Calculated properties

r2SCAN meta-GGA gives Ca₁₂Cu₆In [#204] an absolute value of the nuclear quadrupole coupling constant of copper of 17.0 MHz, a maximum copper nuclear quadrupole resonance (NQR) frequency of 8.51 MHz and a Vzz(In) of 0.00 ×10²¹ V/m².
r²SCAN+U predicts that ZnNiF4 [Cmmm] has an absolute value of the nuclear quadrupole coupling constant of nickel of 4.63 MHz and a maximum nickel nuclear quadrupole resonance (NQR) frequency of 2.35 MHz.
r²SCAN+rVV10 predicts that C₁₂H₁₈BrNO₃ [#4] has an absolute value of the nuclear quadrupole coupling constant of bromine of 499 MHz and a maximum bromine nuclear quadrupole resonance (NQR) frequency of 250 MHz.
r2SCAN meta-GGA predicts that Ba₂InSn₆ [#164] has an absolute value of the nuclear quadrupole coupling constant of indium of 74.4 MHz, a maximum indium nuclear quadrupole resonance (NQR) frequency of 12.4 MHz, a Vzz(Sn) of 10.1 ×10²¹ V/m² and an electric field gradient asymmetry η at the tin nucleus of 0.50.
r2SCAN meta-GGA predicts that ScCoC2 [P4/nmm] has an absolute value of the nuclear quadrupole coupling constant of cobalt of 15.1 MHz and a maximum cobalt nuclear quadrupole resonance (NQR) frequency of 3.23 MHz.
r²SCAN+U gives MgMn₃TiO₈ [#8] an absolute value of the nuclear quadrupole coupling constant of titanium of 30.6 MHz and a maximum titanium nuclear quadrupole resonance (NQR) frequency of 6.17 MHz.
r2SCAN meta-GGA predicts that MoNi2B4 [Immm] has an absolute value of the nuclear quadrupole coupling constant of nickel of 20.3 MHz and a maximum nickel nuclear quadrupole resonance (NQR) frequency of 11.0 MHz.
r2SCAN meta-GGA predicts that BaRuRhGe2 [I-4m2] has an absolute value of the nuclear quadrupole coupling constant of ruthenium of 30.3 MHz, a maximum ruthenium nuclear quadrupole resonance (NQR) frequency of 9.10 MHz, a Vzz(Rh) of 3.82 ×10²¹ V/m², an electric field gradient asymmetry η at the rhodium nucleus of 0.00, a Vzz(Ge) of 7.34 ×10²¹ V/m² and an electric field gradient asymmetry η at the germanium nucleus of 0.61.
r2SCAN meta-GGA gives In₃GaO₆ [#206] an absolute value of the nuclear quadrupole coupling constant of gallium of 13.6 MHz, a maximum gallium nuclear quadrupole resonance (NQR) frequency of 6.82 MHz, a Vzz(O) of 3.02 ×10²¹ V/m², an electric field gradient asymmetry η at the oxygen nucleus of 0.92, an absolute value of the nuclear quadrupole coupling constant of oxygen of 1.87 MHz and a maximum oxygen nuclear quadrupole resonance (NQR) frequency of 0.500 MHz.
r²SCAN+rVV10 predicts that KNaIn₂Br₄ [#10] has an absolute value of the nuclear quadrupole coupling constant of sodium of 0.269 MHz and a maximum sodium nuclear quadrupole resonance (NQR) frequency of 0.135 MHz.
r2SCAN meta-GGA predicts that Zr2RuCu [P4/mmm] has an absolute value of the nuclear quadrupole coupling constant of ruthenium of 12.9 MHz, a maximum ruthenium nuclear quadrupole resonance (NQR) frequency of 3.86 MHz, a Vzz(Cu) of -1.06 ×10²¹ V/m², an electric field gradient asymmetry η at the copper nucleus of 0.00, an absolute value of the nuclear quadrupole coupling constant of copper of 5.65 MHz and a maximum copper nuclear quadrupole resonance (NQR) frequency of 2.83 MHz.
r²SCAN+rVV10 gives La3MnGaSe7 [P63] an absolute value of the nuclear quadrupole coupling constant of manganese of 2.92 MHz, a maximum manganese nuclear quadrupole resonance (NQR) frequency of 0.875 MHz, a Vzz(Ga) of -0.198 ×10²¹ V/m², an electric field gradient asymmetry η at the gallium nucleus of 0.00, an absolute value of the nuclear quadrupole coupling constant of gallium of 0.821 MHz and a maximum gallium nuclear quadrupole resonance (NQR) frequency of 0.410 MHz.
r²SCAN+rVV10 predicts that CsKGeSeS₂ [#12] has an absolute value of the nuclear quadrupole coupling constant of potassium of 1.11 MHz, a maximum potassium nuclear quadrupole resonance (NQR) frequency of 0.578 MHz, a Vzz(Ge) of -8.67 ×10²¹ V/m², an electric field gradient asymmetry η at the germanium nucleus of 0.85, an absolute value of the nuclear quadrupole coupling constant of germanium of 41.1 MHz and a maximum germanium nuclear quadrupole resonance (NQR) frequency of 6.43 MHz.
r²SCAN+rVV10 predicts that Y8ZnTe4S3 [R-3m] has an absolute value of the nuclear quadrupole coupling constant of sulfur of 1.94 MHz and a maximum sulfur nuclear quadrupole resonance (NQR) frequency of 1.05 MHz.
r2SCAN meta-GGA predicts that Ba2MgAu3Ga4 [P-4m2] has an absolute value of the nuclear quadrupole coupling constant of magnesium of 2.04 MHz and a maximum magnesium nuclear quadrupole resonance (NQR) frequency of 0.611 MHz.
r2SCAN meta-GGA gives RuIr₃Ga₄ [#139] an absolute value of the nuclear quadrupole coupling constant of gallium of 1.13 MHz and a maximum gallium nuclear quadrupole resonance (NQR) frequency of 0.577 MHz.